* (101) surface of α-cristobalite SiO2 with 4.9 Q³ silanols/nm², band of the O-H stretch of OH bonded to Sn (one mode per cell) at the reacting site after the step Sn-O-H* + HfCl4 → Sn-O-HfCl3* + HCl (earlier: SnCl4 binds at O-H and loses Cl as HCl, then H2O replaces the grafted group's Cl with OH, releasing HCl (three times)), slab model with a cell area of 1.6 nm²: rev-vdW-DF2 (remark: such values missed their lab check in r2SCAN+rVV10; the product may have lower forms) harmonic vibrational wavenumber ν̃ 3660 cm⁻¹